Calculations on the band of the bend of OH bonded to Si (mixed with the motion of the slab's own bonds; the lower in wavenumber of 2 such; one mode per cell) at the reacting site after the step O-HfBr3* + NH3 → O-HfBr2(NH2)* + HBr (earlier: HfBr4 binds at O-H and loses Br as HBr) on α-cristobalite SiO2(101) with 4.9 single silanols per nm² (1.6 nm² cell) with HSE06-D3(BJ) (remark: such values missed their lab check in r2SCAN+rVV10; the product may have lower forms; less sure, as it couples to atoms that were held) yield a band position (harmonic approximation) of 872 cm⁻¹.